{"formula": "Ir1 La3 Ni3", "sg": "Cmcm", "xc": "r²SCAN", "states at Fermi level with spin-orbit coupling [per eV per atom]": 0.72, "cohesive energy with spin-orbit coupling [eV/atom]": 4.91}
{"formula": "N3 Rb3 Tc1", "sg": "P2₁/c", "xc": "r²SCAN", "electron mass (at 22° from [101]) [m_e]": 2.2, "electron mass (along [10−1]) [m_e]": 4.4, "electron mass (along b) [m_e]": 4.8}